Calculations on hexagonal Rh<sub>3</sub>LaSi<sub>2</sub> (No. 191) with r2SCAN + spin-orbit coupling (remark: not checked against measurements; the lattice has imaginary phonons at 295 K in one or more functionals) yield a (ρ₀λ)_a, constant mean free path of 41.4 ×10⁻¹⁶ Ω m², a product of bulk resistivity and electron mean free path for current along c, with constant mean free path of 8.29 ×10⁻¹⁶ Ω m² and an orientation-averaged ρ₀λ figure of merit in the constant-mean-free-path approximation of 17.8 ×10⁻¹⁶ Ω m². Calculations on O on N's site next to O on N's site in wurtzite AlN (P63mc) (in its lowest form at each charge) with DD-r2SCAN (remark: the pair may not be bound; not checked against measurements) yield a transition level ε(2+/0) measured from the VBM of 4.89 eV, a pressure coefficient of the (+2/0) transition level relative to the valence band maximum of 20 meV/GPa and a pressure derivative of the (+2/0) level depth below the conduction-band minimum of 24 meV/GPa. With ωB97M-V//ωB97X-D3(BJ), we obtain for gaseous AlH(NMe2) (name: (dimethylamido)hydridoaluminium) an aluminum 3p content of the orbital vacated by vertical electron removal of 46 %, an aluminum 3s content of the orbital vacated by vertical electron removal of 30 %, a hydrogen 1s content of the orbital vacated by vertical electron removal of 12 %, a weight of the vertical-ionisation hole orbital outside the span of the occupied free-atom shells of 6 % and a root-mean-square orbital radius r<sub>rms</sub> of the electron removed by vertical ionization of 1.7 Å. Calculations on H_i near the Al<sub>2</sub>O<sub>3</sub>/4H-SiC(0001) interface (1.2 Å into the amorphous Al2O3 from interface 1, the Si face, (0001), of 4H-SiC against Al2O3, bonded to 1 O at charge +1, bonded to 2 Al at charge -1) with r2SCAN (remark: one site in one model; the glass itself may hold the carrier; includes a wider rearrangement of the stack; its depth differs with its charge; the same calculation in HSE06 missed its lab check) yield an E(+1/-1) − E<sub>V</sub> in terms of the 4H-SiC valence band edge of 2.04 eV. With r2SCAN ΔSCF on r2SCAN+rVV10 geometries, we obtain for a surface Zn atom (bonded to 3 O, and to N of the adsorbate; 1.5 Å below the adsorbate-free surface's top heavy atom) beside intact adsorbed trisilylamine on InGaZnO<sub>4</sub> (amorphous, bare surface) (θ = 0.86 nm⁻²) (remark: its lab check passed, but had no case like this; one small patch, and a learned potential made the glass; at best metastable, as a reacted form is lower) a Zn 2p3/2 core-level shift with respect to the substrate line of 0.28 eV, a Zn 2p3/2 initial-state shift vs. the substrate line of 0.31 eV and a final-state (screening) contribution to the Zn 2p3/2 binding energy shift from the substrate line of -0.03 eV. With RPBE//rev-vdW-DF2, we obtain for the bond-breaking step that turns adsorbed CO<sub>2</sub> into adsorbed CO plus oxygen adatom on Al/Ni-terminated NiAl(110) (remark: the reactant is unbound in this method, so this means little) an E<sub>TS</sub> − E<sub>IS</sub>, with the adsorbed reactant as initial state of 0.59 eV. With r2SCAN+rVV10//PBE0-D3(BJ), we obtain for the gas-phase reaction Hhfac → CF3CCC(CF3)O + H2O (Hhfac: hexafluoroacetylacetone (enol), hfac: hexafluoroacetylacetonate) (remark: not checked against measurements) a molar reaction enthalpy at 298 K of 233.3 kJ/mol. Calculations on Pt<sub>Rh</sub> in Rh with RPBE (remark: the same calculation in PBEsol missed its lab check) yield a relaxation volume ΔV<sub>rel</sub> of 1.6 Å^3, a dE_f/dε for biaxial strain in the (111) plane, tension positive of -35 meV/% and a dE_f/dε (uniaxial stress ∥ [100], tensile ε > 0) of -9 meV/%. With LAK on r2SCAN geometries, we obtain for an O vacancy (charge +1; the missing O was bonded to 2 In and 2 Zn; nearest metals Zn at 1.7 Å, In at 2.1 Å, Zn at 2.3 Å, In at 2.4 Å and In at 3.8 Å) in amorphous mixed oxide of indium, gallium and zinc in the atomic proportions 3:1:1 (remark: not checked against measurements; a learned potential made the glass; it may ionize in a larger cell; this form is never the stable one in HSE06) a standard deviation of the complete electron paramagnetic resonance line shape from hyperfine coupling to indium, gallium and hydrogen nuclei of 253.1 mT, a root-mean-square width of the entire electron spin resonance spectrum arising from indium, gallium and hydrogen hyperfine interactions (neglecting the nucleus that broadens it most) of 15.1 mT and a participation ratio (PR) of the spin density as a fraction of a roughly 170-atom cell of 0.053. Calculations on the gas-phase dissociation Ru(acac)2 → Ru(acac) + acac (acac: acetylacetonato) with ωB97M-V//ωB97X-D3(BJ) (remark: not checked against measurements; a ground state's spin is unsure) yield a 0 K bond dissociation energy of 4.42 eV. With ωB97M-V//ωB97X-D3(BJ), we obtain for the gas-phase dissociative ionization e⁻ + RhCp(thf) → Rh(thf)⁺ + Cp + 2 e⁻ (thf: tetrahydrofuran) (remark: not checked against measurements) a thermochemical threshold at 0 K of 9.16 eV. With PBEsol on r2SCAN geometries, we obtain for Te substituting for Ru at the (10-12) coherent twin boundary in hexagonal Ru (No. 194) (remark: not checked against measurements; the reference site may not be converged) a segregation energy at the smaller site in the fault plane (negative = bound) of -0.494 eV. Calculations on the transition state of the gas-phase silylation MoO2F2 + SiH2Cl2 → MoO2(SiHCl2)F + HF (singlet path) with ωB97X-D3(BJ) yield a modulus of the imaginary frequency ω‡ of 1038 cm-1, an additional inter-reactant Mo–H bond distance of 1.94 Å, a MBO of the extra Mo–H bond between the two reactants of 0.21 and a Hirshfeld group charge Q of the atoms originating from the first reactant of -0.09 e. Calculations on the etch step (*O)3SiCl + HF(g) + HF(g) → (*O)3SiF + HCl(g) + HF(g) (HF replacing Cl, with a second HF as the proton's relay) on α-cristobalite SiO<sub>2</sub>(101) with a surface chlorine density of 4.9 nm⁻² (1.63 nm² slab model) with HSE06-D3(BJ)//r2SCAN+rVV10 (remark: not checked against measurements) yield an E<sub>coads</sub> (both molecules before reaction, negative when bound) of -0.50 eV, an overall reaction energy (isolated reactants to isolated products) of -0.42 eV, a final-state energy relative to the separated reactants (products still adsorbed) of -0.89 eV and a desorption energy E<sub>des</sub> of both gas-phase products of 0.48 eV. Calculations on (100) cleavage of cubic NbC (No. 225) (niobium and carbon in the top layer of each fracture surface, split between planes spaced 2.24 Å apart) with r2SCAN yield a traction at a rigid opening displacement of 1.05 Å of 17.2 GPa, a traction at a rigid opening displacement of 1.4 Å of 10.4 GPa, a traction at a rigid opening displacement of 1.9 Å of 5.12 GPa, a traction at a rigid opening displacement of 2.6 Å of 2.20 GPa and a traction at a rigid opening displacement of 3.6 Å of 0.71 GPa. Calculations on Ti-site-substituted SrTiO<sub>3</sub> in the perovskite structure (1 Hf per 4 f.u.) (P4 film, (001) orientation, epitaxially clamped to LaNiO<sub>3</sub>) with r2SCAN+rVV10 (remark: not checked against measurements; for one orientation of the dopants) yield a strain energy referenced to the fully relaxed, stress-free cell of 116.8 meV per formula unit, a mean of the two in-plane principal stresses (tension taken as positive) of -10.5 GPa and an applied in-plane strain ε<sub>∥</sub> (biaxial, tensile > 0) of -3.55 %. With ωB97M-V//PBE0-D3(BJ), we obtain for the gas-phase reaction Ru(acac)2(CO)2 + NH3 → Ru(NH2)(acac)(CO)2 + Hacac (acac: acetylacetonato) (remark: not checked against measurements; the saddle lies below the separated products; a lower saddle may have been missed; the barrier from the reactants' complex may be much higher) an enthalpy of activation at 298 K (one step, relative to separated reactants) of 97.0 kJ/mol, a ΔG‡ (298 K, 1 bar), one step, relative to separated reactants of 139 kJ/mol, a ΔG‡ (500 K, 1 bar), one step, relative to separated reactants of 169 kJ/mol and a ΔG‡ (700 K, 1 bar), one step, relative to separated reactants of 199 kJ/mol. Calculations on the reaction O-H* + Hf(MeCp)2Me(OMe) → O-Hf(MeCp)2Me* + MeOH (Hf(MeCp)2Me(OMe) = methoxo(methyl)bis(methylcyclopentadienyl)hafnium) at a full inhibitor layer of bis(dimethylamino)dimethylsilane (bound by SiMe2(NMe2)2 + H* → SiC4H12N* + C2H7N; 1.7 per nm²), less one molecule per cell, on amorphous HfO<sub>2</sub> film surface with an areal OH density of 6.7/nm² (slab cell with a surface area of 1.19 nm²) with optB88-vdW//r2SCAN+rVV10 (remark: not checked against measurements; a spectator ligand has slipped on or left its metal; one patch of a glass that a learned potential made) yield a ΔE<sub>r</sub> for forming the adsorbed products from the non-interacting reactants of -0.67 eV. Calculations on a free-standing (110) film of 2 cation layers cut from tetragonal (P42/nmc) ZrO2 (indexed on a 3.6 × 3.6 × 5.2 Å cell, with 2 × (O replaced by 2 F) on each face per 26 Å² cell) with one-shot HSE06 on r2SCAN+rVV10 orbitals and geometries (remark: not checked against measurements; the film left that phase as it relaxed, and what it became depends on the search; the bare film was held to its symmetry) yield a ΔE<sub>rxn</sub> per O exchanged for 2 F (clean-slab reference, HF consumed, H<sub>2</sub>O formed, negative if favored) of -3.385 eV. With optB88-vdW//rev-vdW-DF2, we obtain for the dissociation of adsorbed Ru(C<sub>2</sub>H<sub>5</sub>)Cl(CO)<sub>3</sub> into adsorbed RuCl(CO)<sub>3</sub> and C<sub>2</sub>H<sub>5</sub> on the Al-terminated RuAl(100) surface (remark: this method puts whole depositions too far uphill) a reaction energy for separately adsorbed reactants and products of -0.74 eV. With HSE06 ΔSCF, we obtain for an O atom (bonded to 1 H at 0.97 Å, 1 Ga at 1.86 Å and 1 In at 2.31 Å; bonded to the added H; 3.8 Å into the amorphous InGa3Zn2O8 from the interface) at a Ga vacancy with added 2 H (charge -1; 2.4 Å into the amorphous InGa3Zn2O8 from the interface) in a stack of a-Al<sub>2</sub>O<sub>3</sub>/a-InGa<sub>3</sub>Zn<sub>2</sub>O<sub>8</sub> stack (remark: atoms' shifts narrowly missed their lab check; one small model of the interface; includes a wider rearrangement of the stack) an O 1s core-level shift (CLS) referenced to the same atom in the defect-free cell of 0.96 eV. With HSE06 on r2SCAN geometries, we obtain for a Ga atom (bonded to 5 O; 3.82 Å from the defect) at an O vacancy (charge +2; the missing O was bonded to 3 In and 1 Zn; nearest metals In at 2.4 Å, In at 2.5 Å, In at 2.6 Å, Zn at 2.8 Å and In at 3.5 Å) in amorphous mixed oxide of indium, gallium and zinc in the atomic proportions 3:1:2 (remark: such values missed their lab check; a learned potential made the glass) a ⁷¹Ga quadrupole coupling constant (C_Q) of -13.8 MHz. Calculations on gaseous CH2ICHO with PBE0-D3(BJ) yield a dipole moment (magnitude) of 2.28 D, an E(HOMO) of -7.66 eV, a calculated ΔE<sub>HOMO</sub>-LUMO of 5.70 eV, a zero-point vibrational energy of 122.3 kJ/mol and an entropy S°(T) at T = 298 K of 317 J/(mol K). Calculations on an isolated pair of neutral Sr and Tl atoms (lowest electronic state found, head-on collision, by centre-of-mass energy) with scalar-relativistic MP2 (remark: not checked against measurements) yield a minimum internuclear distance at a collision energy of 300 eV of 0.981 Å, a minimum internuclear distance at a collision energy of 1000 eV of 0.729 Å and a minimum internuclear distance at a collision energy of 3000 eV of 0.529 Å.